According to DFT-HSE06, CdPbHg4Se2Te4 (C2) has a density of 7.383 g/cm³, a mean distance to the nearest neighbour of 2.629 Å, a lattice constant a of 21.56 Å, a lattice constant b of 4.826 Å, a lattice constant c of 7.909 Å and a β of the conventional cell of 101.8 °.

At the DFT-r2SCAN level, Be2PbS3 (P-3m1, No. 164) shows a density of 5.413 g/cm³, a mean distance to the nearest neighbour of 2.440 Å, a lattice constant a of 3.495 Å, a lattice constant c of 9.318 Å and a mean distance from the Be site to its 6 nearest neighbours of 2.378 Å.

At the rev-vdW-DF2 level, TaRe2S3Se3 (Cm, No. 8) shows a density of 8.400 g/cm³, a mean distance to the nearest neighbour of 2.444 Å, a lattice constant a of 12.83 Å, a lattice constant b of 3.234 Å, a lattice constant c of 9.827 Å and a β of the conventional cell of 120.8 °.

According to DFT-r2SCAN, La2OsFeSi4 (Amm2, No. 38) has a density of 7.057 g/cm³, a mean distance to the nearest neighbour of 2.558 Å, a lattice constant a of 4.114 Å, a lattice constant b of 4.248 Å, a lattice constant c of 17.13 Å and a mean distance from the Os site to its 4 nearest neighbours of 2.346 Å.

At the DFT-HSE06 level, K2InGaTe4 (I-4, No. 82) (I-4-type order, 33% pairs of dissimilar atoms) shows a density of 4.064 g/cm³, a mean distance to the nearest neighbour of 2.890 Å, a lattice constant a of 7.916 Å and a lattice constant c of 30.25 Å.

At the DFT-r2SCAN level, Hf4Pd4TlInSb2 (I-4, No. 82) shows a density of 11.15 g/cm³, a mean distance to the nearest neighbour of 2.724 Å, a lattice constant a of 6.318 Å, a lattice constant c of 12.70 Å and a mean distance from the Pd site to its 8 nearest neighbours of 2.741 Å.

At the DFT-r2SCAN level, Ca4N4ClF (C2) shows a density of 2.819 g/cm³, a mean distance to the nearest neighbour of 1.949 Å, a lattice constant a of 13.25 Å, a lattice constant b of 3.913 Å, a lattice constant c of 6.354 Å and a β of the conventional cell of 104.6 °.

According to DFT-PBEsol, CuGaO2 (C2, No. 5) (atomic ordering with C2 symmetry) has a density of 6.019 g/cm³, a mean distance to the nearest neighbour of 1.880 Å, a lattice constant a of 6.499 Å, a lattice constant b of 8.691 Å, a lattice constant c of 6.546 Å and a β of the conventional cell of 99.42 °. Measurements on CuGaO2 (R-3m) find a density of 6.034 g/cm³ (X-ray).